Calculated properties

Task: estimate the r2SCAN result for Fe_Co in double perovskite Ba2CoReO6 (1 in 4) (remark: not the ground state; doubtful).
Answer: cell parameter a 8.064 angstrom, average distance from the impurity site to the 6 nearest atoms 2.065 angstrom and change in cell volume per atom -0.279 %